Formula & System & Method & Remark & Result \\
\hline
Mo(100) + 7.6 N/nm² (adsorbed on the bare surface) & reaction N(g) → N(surface), 0.79 nm^2 surface supercell & rev-vdW-DF2//r2SCAN+rVV10 & r2SCAN+rVV10 missed its lab check; r2SCAN+rVV10's magnetism here may be an artefact & mean reaction energy (from zero up to this coverage) -7.26 eV \\
initially bare monoclinic ZrO₂ (1̄11) surface after exchanging 3.0 O nm⁻² for 2 Br apiece & reaction O(surface) + 2 HBr(g) → 2 Br(surface) + H2O(g), 1.33 nm^2 surface supercell & HSE06//r2SCAN+rVV10 & not checked against measurements & mean reaction energy (from zero up to this coverage) -1.51 eV; mean reaction energy (from 1.5 per nm² up to this coverage) -1.02 eV \\